Calculated properties

Compound  System  Functional  Remark  Result
gaseous MnH(CO)3  name: tricarbonylhydridomanganese  PBE0-D3(BJ)//ωB97X-D3(BJ)  not checked against measurements; a ground state's spin is unsure  first vertical ionization energy 7.61 eV; adiabatic ionisation potential (AIP) 7.27 eV; E(neutral) − E(anion) with both at the neutral equilibrium geometry 1.29 eV; electron affinity E(optimized neutral) − E(optimized anion) 1.68 eV
gaseous IrH(PF3)2  name: hydridobis(trifluorophosphine)iridium  PBE0-D3(BJ)//ωB97X-D3(BJ)  not checked against measurements  first vertical ionization energy 8.96 eV; adiabatic ionisation potential (AIP) 7.94 eV; E(neutral) − E(anion) with both at the neutral equilibrium geometry 1.45 eV; electron affinity E(optimized neutral) − E(optimized anion) 2.12 eV; VDE (anion) 2.72 eV
gaseous Ga(NHMe)  name: (methylamido)gallium  CCSD(T)//ωB97X-D3(BJ)  -  first vertical ionization energy 8.58 eV
gaseous As(NMe2)2  name: bis(dimethylamido)arsenic  B2GP-PLYP-D3(BJ)//ωB97X-D3(BJ)  not checked against measurements  first vertical ionization energy 6.27 eV; adiabatic ionisation potential (AIP) 5.73 eV; E(neutral) − E(anion) with both at the neutral equilibrium geometry 0.29 eV; electron affinity E(optimized neutral) − E(optimized anion) 0.80 eV; VDE (anion) 1.13 eV
gaseous TaCl4(StBu)  name: (tert-butanethiolato)tetrachlorotantalum  PBE0-D3(BJ)//ωB97X-D3(BJ)  not checked against measurements  first vertical ionization energy 9.48 eV; adiabatic ionisation potential (AIP) 8.37 eV; E(neutral) − E(anion) with both at the neutral equilibrium geometry 2.24 eV; electron affinity E(optimized neutral) − E(optimized anion) 2.46 eV; VDE (anion) 2.70 eV
gaseous CFCl2I  name: dichlorofluoroiodomethane  r2SCAN-D4//ωB97X-D3(BJ)  this method's mean absolute error is over its lab check's limit  first vertical ionization energy 9.73 eV
gaseous AlMe2(GeH3)  name: (germyl)dimethylaluminium  ωB97M-V//ωB97X-D3(BJ)  not checked against measurements  first vertical ionization energy 9.14 eV; adiabatic ionisation potential (AIP) 8.29 eV; electron affinity E(optimized neutral) − E(optimized anion) 0.41 eV; VDE (anion) 1.16 eV
gaseous SrS  name: strontium monosulfide  PBE0-D3(BJ)//ωB97X-D3(BJ)  not checked against measurements  first vertical ionization energy 6.62 eV; adiabatic ionisation potential (AIP) 6.41 eV; E(neutral) − E(anion) with both at the neutral equilibrium geometry 1.11 eV; electron affinity E(optimized neutral) − E(optimized anion) 1.19 eV; VDE (anion) 1.23 eV
gaseous tBu-amd  name: the neutral radical of the N,N'-di-tert-butylacetamidinato ligand  PBE0-D3(BJ)//ωB97X-D3(BJ)  not checked against measurements  first vertical ionization energy 8.38 eV; first adiabatic ionization energy (cation relaxes to a rearranged structure) 5.19 eV; E(neutral) − E(anion) with both at the neutral equilibrium geometry 1.70 eV; VDE (anion) 1.97 eV
gaseous AlMe2(NHtBu)  name: (tert-butylamido)dimethylaluminium  PBE0-D3(BJ)//ωB97X-D3(BJ)  -  first vertical ionization energy 8.34 eV
gaseous B(SiH3)  name: (silyl)boron  PBE0-D3(BJ)//ωB97X-D3(BJ)  not checked against measurements; a structure keeps a stray imaginary mode  first vertical ionization energy 8.27 eV; adiabatic ionisation potential (AIP) 8.08 eV; E(neutral) − E(anion) with both at the neutral equilibrium geometry 0.96 eV; electron affinity E(optimized neutral) − E(optimized anion) 1.16 eV
gaseous ZrCl2(NMe2)  name: dichloro(dimethylamido)zirconium  B2GP-PLYP-D3(BJ)//ωB97X-D3(BJ)  not checked against measurements  first vertical ionization energy 6.84 eV; adiabatic ionisation potential (AIP) 6.74 eV; E(neutral) − E(anion) with both at the neutral equilibrium geometry 0.73 eV; electron affinity E(optimized neutral) − E(optimized anion) 0.79 eV; VDE (anion) 0.83 eV
gaseous HfOBr2  name: dibromooxohafnium  CCSD(T)//ωB97X-D3(BJ)  not checked against measurements  first vertical ionization energy 10.96 eV; adiabatic ionisation potential (AIP) 10.36 eV; E(neutral) − E(anion) with both at the neutral equilibrium geometry 2.10 eV; electron affinity E(optimized neutral) − E(optimized anion) 2.23 eV; VDE (anion) 2.30 eV
gaseous YMe2  name: dimethylyttrium  PBE0-D3(BJ)//ωB97X-D3(BJ)  not checked against measurements  first vertical ionization energy 5.81 eV; adiabatic ionisation potential (AIP) 5.73 eV; E(neutral) − E(anion) with both at the neutral equilibrium geometry 0.76 eV; electron affinity E(optimized neutral) − E(optimized anion) 0.81 eV; VDE (anion) 0.80 eV
gaseous Pd(allyl)  name: (allyl)palladium  ωB97M-V//ωB97X-D3(BJ)  not checked against measurements  first vertical ionization energy 6.48 eV; adiabatic ionisation potential (AIP) 6.33 eV; adiabatic EA (anion rearranges during geometry optimization) 0.80 eV; vertical detachment energy of the rearranged anion 1.08 eV
gaseous GeCl4  name: germanium tetrachloride  B2GP-PLYP-D3(BJ)//ωB97X-D3(BJ)  -  first vertical ionization energy 11.88 eV
gaseous WHCl2  name: dichlorohydridotungsten  PBE0-D3(BJ)//ωB97X-D3(BJ)  not checked against measurements  first vertical ionization energy 8.42 eV; adiabatic ionisation potential (AIP) 8.13 eV; E(neutral) − E(anion) with both at the neutral equilibrium geometry 1.44 eV; electron affinity E(optimized neutral) − E(optimized anion) 1.77 eV; VDE (anion) 2.25 eV
gaseous TaF5(NCMe)  name: (acetonitrile)pentafluorotantalum  r2SCAN-D4//ωB97X-D3(BJ)  not checked against measurements  first vertical ionization energy 12.21 eV; first adiabatic ionization energy (cation relaxes to a rearranged structure) 11.57 eV; electron affinity E(optimized neutral) − E(optimized anion) 1.32 eV; VDE (anion) 3.02 eV
gaseous ZnMeF  name: fluoro(methyl)zinc  PBE0-D3(BJ)//ωB97X-D3(BJ)  -  first vertical ionization energy 11.30 eV
gaseous MeOH  name: methanol  r2SCAN-D4//ωB97X-D3(BJ)  this method's mean absolute error is over its lab check's limit  first vertical ionization energy 10.71 eV
gaseous Ti(NEt2)  name: (diethylamido)titanium  PBE0-D3(BJ)//ωB97X-D3(BJ)  not checked against measurements; a ground state's spin is unsure; not a one-electron transition, so may not be a spectrum's first strong band  first vertical ionization energy 5.76 eV
gaseous SiH3(dmp)  name: (3-dimethylaminopropyl)silane  ωB97M-V//ωB97X-D3(BJ)  not checked against measurements  first vertical ionization energy 8.42 eV; first adiabatic ionization energy (cation relaxes to a rearranged structure) 7.71 eV
gaseous Al(SiCl3)Cl2  name: dichloro(trichlorosilyl)aluminium  r2SCAN-D4//ωB97X-D3(BJ)  not checked against measurements  first vertical ionization energy 9.98 eV; first adiabatic ionization energy (cation relaxes to a rearranged structure) 9.01 eV; E(neutral) − E(anion) with both at the neutral equilibrium geometry 0.98 eV; electron affinity E(optimized neutral) − E(optimized anion) 1.97 eV; VDE (anion) 2.97 eV
gaseous ReCl4  name: rhenium tetrachloride  PBE0-D3(BJ)//ωB97X-D3(BJ)  not checked against measurements  first vertical ionization energy 8.74 eV; adiabatic ionisation potential (AIP) 8.16 eV; E(neutral) − E(anion) with both at the neutral equilibrium geometry 2.52 eV; electron affinity E(optimized neutral) − E(optimized anion) 3.45 eV; VDE (anion) 4.28 eV
gaseous POI2  name: diiodooxophosphorus  ωB97M-V//ωB97X-D3(BJ)  not checked against measurements  first vertical ionization energy 8.95 eV; adiabatic ionisation potential (AIP) 8.22 eV; E(neutral) − E(anion) with both at the neutral equilibrium geometry 3.00 eV; electron affinity E(optimized neutral) − E(optimized anion) 3.84 eV; VDE (anion) 4.07 eV
gaseous SnO  name: tin monoxide  B2GP-PLYP-D3(BJ)//ωB97X-D3(BJ)  not checked against measurements  first vertical ionization energy 10.18 eV; adiabatic ionisation potential (AIP) 9.78 eV; E(neutral) − E(anion) with both at the neutral equilibrium geometry 0.45 eV; electron affinity E(optimized neutral) − E(optimized anion) 0.56 eV; VDE (anion) 0.54 eV
gaseous LuH3  name: lutetium trihydride  ωB97M-V//ωB97X-D3(BJ)  not checked against measurements  first vertical ionization energy 9.74 eV; first adiabatic ionization energy (cation relaxes to a rearranged structure) 7.73 eV; E(neutral) − E(anion) with both at the neutral equilibrium geometry 0.31 eV; electron affinity E(optimized neutral) − E(optimized anion) 0.69 eV; VDE (anion) 0.87 eV
gaseous Nb(vinyl)Cl4  name: tetrachloro(vinyl)niobium  ωB97M-V//ωB97X-D3(BJ)  not checked against measurements  first vertical ionization energy 10.18 eV; first adiabatic ionization energy (cation relaxes to a rearranged structure) 8.37 eV; E(neutral) − E(anion) with both at the neutral equilibrium geometry 2.58 eV; electron affinity E(optimized neutral) − E(optimized anion) 3.01 eV; VDE (anion) 3.25 eV
gaseous MgH(vinyl)  name: hydrido(vinyl)magnesium  CCSD(T)//ωB97X-D3(BJ)  not checked against measurements  first vertical ionization energy 9.29 eV; adiabatic ionisation potential (AIP) 8.62 eV; electron affinity E(optimized neutral) − E(optimized anion) 0.19 eV; VDE (anion) 0.69 eV
gaseous MoF3Cl2  name: dichlorotrifluoromolybdenum  ωB97M-V//ωB97X-D3(BJ)  not checked against measurements; unsure, as CCSD(T) disagrees  first vertical ionization energy 10.17 eV
gaseous nOctSH  name: 1-octanethiol  B2GP-PLYP-D3(BJ)//ωB97X-D3(BJ)  -  first vertical ionization energy 9.01 eV; adiabatic ionisation potential (AIP) 8.60 eV
gaseous AsI2  name: arsenic diiodide  PBE0-D3(BJ)//ωB97X-D3(BJ)  not checked against measurements  first vertical ionization energy 8.06 eV; adiabatic ionisation potential (AIP) 8.05 eV